SnTe3 (P4/nmm), (100) surface, 8.8 Å film by HSE06 (remark: doubtful) -> density of states within about 0.2 eV of the Fermi level 0.372 states/eV per atom